First-principles data

InNaSi₂O₆ clinopyroxene / r²SCAN / ⟨q_Bader⟩(Na): 0.89 e / ⟨q_Bader⟩(In): 2.06 e / ⟨q_Bader⟩(Si): 3.33 e / ⟨q_Bader⟩(O): -1.60 e